compound  space group  theory  remark  enthalpy of mixing ΔH_mix from the R3 end members Rb3BiF6 and K3BiF6 [meV/atom]
KRb2BiF6  R3  SevenNet-l3i5 (machine-learned potential)  doubtful: the cell and its end members may not have kept one structure  0.934